a-SiO2 with an OH site density of 4.1 sites/nm², reaction [C4H10O3P]* + Ru(dmbd)(CO)3 → [C4H10O3P]Ru(dmbd)(CO)2* + CO (Ru(dmbd)(CO)3 = tricarbonyl(2,3-dimethylbutadiene)ruthenium) at a full inhibitor layer of butylphosphonic acid (bound by BuPO3H2 + OH* → PC4H10O3* + H2O; 3.4 per nm²), 1.45 nm² cell, gas at 10 Pa / transition-state theory on ωB97M-V//r2SCAN+rVV10 (remark: not checked against measurements; an unconfirmed saddle; one patch of a glass that a learned potential made; the slab has a lower form; with estimated vibrations) / Arrhenius activation energy for reaction from the adsorbed state (250 °C): 1.31 eV / log10 k_fwd (k_fwd in s⁻¹, adsorbed reactant) at 250 °C: 1.0 / common logarithm of the rate coefficient for the reverse process (per second) at 250 °C: 8.9 / log10 of the reactive uptake coefficient at 250 °C: -11.6
bare W(110), reaction HfCp(OMe)3 → C8H13HfO3* + H* (by C-H scission; HfCp(OMe)3 = (cyclopentadienyl)trimethoxohafnium) at a full inhibitor layer of (dimethylamino)trimethylsilane (bound by SiMe3(NMe2) → SiC5H14N* + ½ H2; 2.0 per nm²), 1.48 nm² cell, gas at 10 Pa / transition-state theory on optB88-vdW//r2SCAN+rVV10 (remark: not checked against measurements; the inhibitors move aside, over an unknown barrier; with estimated vibrations) / Arrhenius activation energy for reaction from the adsorbed state (250 °C): 0.83 eV / log10 k_fwd (k_fwd in s⁻¹, adsorbed reactant) at 250 °C: -1.0 / common logarithm of the rate coefficient for the reverse process (per second) at 250 °C: 1.7 / log10 of the reactive uptake coefficient at 250 °C: -11.6
amorphous Si3N4 with surface densities of 4.3 NH2 and 4.3 NH per nm², reaction N-H* + Ru(tmm)(CO)3 → N-Ru(CO)3(tmm·H)* (Ru(tmm)(CO)3 = tricarbonyl(trimethylenemethane)ruthenium) at a full inhibitor layer of dichlorodimethylsilane (bound by SiMe2Cl2 + H* → SiC2H6Cl* + HCl; 2.6 per nm²), less one molecule per cell,, 1.16 nm² cell, gas at 10 Pa / transition-state theory on HSE06-D3(BJ)//r2SCAN+rVV10 (remark: not checked against measurements; from a constrained structure, not a true saddle; its edge-sharing tetrahedra may be unusually reactive; one patch of a glass that a learned potential made; the slab has a lower form; the true top may be higher; with estimated vibrations) / Arrhenius activation energy for reaction from the adsorbed state (250 °C): 1.23 eV / log10 k_fwd (k_fwd in s⁻¹, adsorbed reactant) at 250 °C: 1.3 / common logarithm of the rate coefficient for the reverse process (per second) at 250 °C: 6.7 / log10 of the site-normalized forward reaction rate in s⁻¹ at 250 °C, treating the reaction as irreversible: -7.2
a-Al2O3 with an OH site density of 7.2 sites/nm², reaction OH* + benzotriazole → C6H4N3* + H2O, 1.11 nm² cell, gas at 10 Pa / transition-state theory on HSE06-D3(BJ)//r2SCAN+rVV10 (remark: r2SCAN+rVV10 missed its lab check on sticking probabilities; a higher saddle may lie on the way; includes a surface proton's move; one patch of a glass that a learned potential made; other bonds change too; the slab has a lower form) / Arrhenius activation energy for reaction from the adsorbed state (250 °C): 0.47 eV / log10 k_fwd (k_fwd in s⁻¹, adsorbed reactant) at 250 °C: 7.8
clean Co(0001) surface, reaction AcOH → OAc* + H* (by O-H scission; AcOH = acetic acid), 0.84 nm² cell, gas at 10 Pa / transition-state theory on optB88-vdW//r2SCAN+rVV10 (remark: r2SCAN+rVV10 missed its lab check on sticking probabilities) / Arrhenius activation energy for reaction from the adsorbed state (250 °C): 0.35 eV / log10 k_fwd (k_fwd in s⁻¹, adsorbed reactant) at 250 °C: 9.2 / common logarithm of the rate coefficient for the reverse process (per second) at 250 °C: 2.6 / log10 of the reactive uptake coefficient at 250 °C: -0.7
a-Ta2O5 with an OH site density of 4.7 sites/nm², reaction [C6H5N]H* + Ru(EtCp)2 → [C6H5N]Ru(EtCp)* + EtCpH (Ru(EtCp)2 = bis(ethylcyclopentadienyl)ruthenium) at a full inhibitor layer of aniline (bound by aniline + OH* → C6H6N* + H2O; 3.9 per nm²), 1.27 nm² cell, gas at 10 Pa / transition-state theory on r2SCAN+rVV10 (remark: not checked against measurements; a higher saddle may lie on the way; a spectator ligand has slipped on or left its metal; an unconfirmed saddle; one patch of a glass that a learned potential made; the slab has a lower form; with estimated vibrations) / Arrhenius activation energy for reaction from the adsorbed state (250 °C): 3.73 eV / log₁₀ of the Arrhenius prefactor for the surface reaction starting from the adsorbed state, in s⁻¹, at 250 °C: 12.0 / log10 k_fwd (k_fwd in s⁻¹, adsorbed reactant) at 250 °C: -23.9 / common logarithm of the rate coefficient for the reverse process (per second) at 250 °C: 7.3 / log10 of the reactive uptake coefficient at 250 °C: -36.4
TiN (100), bare, reaction Ru(EtCp)(dmpd) → Ru(dmpd)* + EtCp* (Ru(EtCp)(dmpd) = (2,4-dimethylpentadienyl)(ethylcyclopentadienyl)ruthenium) at a full inhibitor layer of butanethiol (bound by BuSH → C4H9S* + ½ H2; 5.6 per nm²), 1.78 nm² cell, gas at 10 Pa / transition-state theory on optB88-vdW//r2SCAN+rVV10 (remark: not checked against measurements; a structure isn't fully relaxed; a surface atom is drawn up, over an unknown barrier; from a constrained structure, not a true saddle; its electronic state is in doubt; the inhibitors move aside, over an unknown barrier; the reference layer relaxed to a lower form; with estimated vibrations) / Arrhenius activation energy for reaction from the adsorbed state (250 °C): 7.68 eV / log10 k_fwd (k_fwd in s⁻¹, adsorbed reactant) at 250 °C: -60.1 / log10 of the reactive uptake coefficient at 250 °C: -74.1
amorphous WO3 with 4.1 OH per nm² (a model of tungsten's native oxide), reaction O-H* + Ru(EtCp)2 → O-Ru(EtCp)* + EtCpH (Ru(EtCp)2 = bis(ethylcyclopentadienyl)ruthenium) at a full inhibitor layer of acetic acid (bound by AcOH + OH* → C2H3O2* + H2O; 3.4 per nm²), 1.46 nm² cell, gas at 10 Pa / transition-state theory on rev-vdW-DF2//r2SCAN+rVV10 (remark: not checked against measurements; from a constrained structure, not a true saddle; one patch of a glass that a learned potential made; with estimated vibrations) / Arrhenius activation energy for reaction from the adsorbed state (250 °C): 2.96 eV / log10 k_fwd (k_fwd in s⁻¹, adsorbed reactant) at 250 °C: -15.4 / common logarithm of the rate coefficient for the reverse process (per second) at 250 °C: -0.9 / log10 of the reactive uptake coefficient at 250 °C: -27.1
a-TiO2 with an OH site density of 4.1 sites/nm², reaction O-H* + hexyne → O-(hexyne·H)* (hexyne = 3-hexyne), 1.46 nm² cell, gas at 10 Pa / transition-state theory on ωB97M-V//r2SCAN+rVV10 (remark: r2SCAN+rVV10 missed its lab check on sticking probabilities; one patch of a glass that a learned potential made; the saddle may be that of another motion) / Arrhenius activation energy for reaction from the adsorbed state (250 °C): 1.18 eV / log10 k_fwd (k_fwd in s⁻¹, adsorbed reactant) at 250 °C: 0.2 / common logarithm of the rate coefficient for the reverse process (per second) at 250 °C: 0.2 / log10 of the site-normalized forward reaction rate in s⁻¹ at 250 °C, treating the reaction as irreversible: -4.0
bare Cu(111), reaction Ru(EtCp)2 → C14H17Ru* + H* (by C-H scission; Ru(EtCp)2 = bis(ethylcyclopentadienyl)ruthenium) at a full inhibitor layer of aniline (bound by aniline → C6H6N* + ½ H2; 5.4 per nm²), less one molecule per cell,, 1.48 nm² cell, gas at 10 Pa / transition-state theory on rev-vdW-DF2//r2SCAN+rVV10 (remark: not checked against measurements; with estimated vibrations) / Arrhenius activation energy for reaction from the adsorbed state (250 °C): 2.27 eV / log10 k_fwd (k_fwd in s⁻¹, adsorbed reactant) at 250 °C: -8.0 / common logarithm of the rate coefficient for the reverse process (per second) at 250 °C: 10.0 / log10 of the reactive uptake coefficient at 250 °C: -21.4
clean Mo(110) surface, reaction AlMe2(OiPr) → C5H12AlO* + H* (by C-H scission; AlMe2(OiPr) = isopropoxodimethylaluminium), 1.12 nm² cell, gas at 10 Pa / transition-state theory on optB88-vdW//r2SCAN+rVV10 (remark: r2SCAN+rVV10 missed its lab check on sticking probabilities; a lower path may exist; other bonds change too; with estimated vibrations) / Arrhenius activation energy for reaction from the adsorbed state (250 °C): 0.31 eV / log10 k_fwd (k_fwd in s⁻¹, adsorbed reactant) at 250 °C: 9.7 / common logarithm of the rate coefficient for the reverse process (per second) at 250 °C: 1.3 / log10 of the reactive uptake coefficient at 250 °C: 0.0
H-terminated Ru(0001) with one H atom in every fcc hollow, reaction MoO2Cl2 → MoO2Cl* + Cl*, 1.01 nm² cell, gas at 10 Pa / transition-state theory on optB88-vdW//r2SCAN+rVV10 (remark: r2SCAN+rVV10 missed its lab check on sticking probabilities; a lower path may exist; another reaction may be faster) / Arrhenius activation energy for reaction from the adsorbed state (250 °C): 1.06 eV / log10 k_fwd (k_fwd in s⁻¹, adsorbed reactant) at 250 °C: 1.9 / common logarithm of the rate coefficient for the reverse process (per second) at 250 °C: 6.3 / log10 of the site-normalized forward reaction rate in s⁻¹ at 250 °C, treating the reaction as irreversible: -6.4
amorphous HfO2 with 6.7 OH per nm², reaction O-H* + MoO2Cl2 → O-MoO2Cl* + HCl at a full inhibitor layer of aniline (bound by aniline + OH* → C6H6N* + H2O; 4.2 per nm²), 1.19 nm² cell, gas at 10 Pa / transition-state theory on r2SCAN+rVV10 (remark: not checked against measurements; an unconfirmed saddle; one patch of a glass that a learned potential made; with estimated vibrations) / Arrhenius activation energy for reaction from the adsorbed state (400 °C): 0.43 eV / log₁₀ of the Arrhenius prefactor for the surface reaction starting from the adsorbed state, in s⁻¹, at 400 °C: 10.7 / log10 k_fwd (k_fwd in s⁻¹, adsorbed reactant) at 400 °C: 7.4 / log10 of the reactive uptake coefficient at 400 °C: -6.3
Mo native oxide, modeled as a-MoO3 with 4.1 OH/nm², reaction O-H* + Ru(dmpd)2 → O-Ru(dmpd)* + Hdmpd (Ru(dmpd)2 = bis(2,4-dimethylpentadienyl)ruthenium), 1.46 nm² cell, gas at 10 Pa / transition-state theory on optB88-vdW//r2SCAN+rVV10 (remark: r2SCAN+rVV10 missed its lab check on sticking probabilities; a structure isn't fully relaxed; an upper limit; from a constrained structure, not a true saddle; includes a surface proton's move; its electronic state is in doubt; one patch of a glass that a learned potential made; with estimated vibrations) / Arrhenius activation energy for reaction from the adsorbed state (250 °C): 1.53 eV / log10 k_fwd (k_fwd in s⁻¹, adsorbed reactant) at 250 °C: -2.1
amorphous Si2N2O with 1.7 NH2, 3.4 OH and 3.4 NH per nm², reaction Ge2H6 → Ge2H5* + H* (with the H going to the surface's N or O, opening one of the surface's Si-N bonds), 1.18 nm² cell, gas at 10 Pa / transition-state theory on HSE06-D3(BJ)//r2SCAN+rVV10 (remark: r2SCAN+rVV10 missed its lab check on sticking probabilities; an unconfirmed saddle; its edge-sharing tetrahedra may be unusually reactive; one patch of a glass that a learned potential made; the saddle may be that of another motion; the slab has a lower form; with estimated vibrations) / Arrhenius activation energy for reaction from the adsorbed state (250 °C): 1.56 eV / log10 k_fwd (k_fwd in s⁻¹, adsorbed reactant) at 250 °C: -3.8 / common logarithm of the rate coefficient for the reverse process (per second) at 250 °C: 2.0 / log10 of the site-normalized forward reaction rate in s⁻¹ at 250 °C, treating the reaction as irreversible: -10.7
hydroxylated m-ZrO2(-111) with 4.5 bridging OH/nm², reaction O-H* + Hf(NMe2)4 → O-Hf(NMe2)3* + HNMe2 (Hf(NMe2)4 = tetrakis(dimethylamido)hafnium) at a full inhibitor layer of butanal (bound by butanal + H* → C4H9O*; 3.0 per nm²), less one molecule per cell,, 1.33 nm² cell, gas at 10 Pa / transition-state theory on r2SCAN+rVV10 (remark: not checked against measurements; an unconfirmed saddle; with estimated vibrations) / Arrhenius activation energy for reaction from the adsorbed state (250 °C): 0.44 eV / log₁₀ of the Arrhenius prefactor for the surface reaction starting from the adsorbed state, in s⁻¹, at 250 °C: 13.1 / log10 k_fwd (k_fwd in s⁻¹, adsorbed reactant) at 250 °C: 8.9 / common logarithm of the rate coefficient for the reverse process (per second) at 250 °C: 10.0 / log10 of the reactive uptake coefficient at 250 °C: 0.0